Computed values

crystal	symmetry	functional	result	lab value
AlFe	P4/mmm, #123	DFT (r2SCAN)	density 5.44 g/cm³; energy above competing phases 45 meV/atom; cohesive energy 4.33 eV/atom; states at Fermi level 0.50 per eV per atom	AlFe (Pm-3m): density 5.56 g/cm³
Pm-3m NiAl(110) on Pm-3m ScAl3(110)	-	r2SCAN+rVV10	work of separation 3.18 J/m²; shortest distance across 2.40 Å; contact potential 0.807 eV	-